DFT results

compound  symmetry  method  result
Pt2Hg3Se2Te3  C2/m  PET-OMat-S (machine-learned potential)  min. optical phonon freq. at Γ (imag. as negative) 16.58 1/cm
MoSeTe  No. 164  rev-vdW-DF2  V/N 23 Å^3/atom
Nb<sub>3</sub>TiC<sub>4</sub>  No. 25  DFT (PBEsol)  computed band gap E<sub>g</sub> 0.0 eV
ZrTeFI  No. 160  HSE06+D3(BJ)  computed band gap E<sub>g</sub> 1.3 eV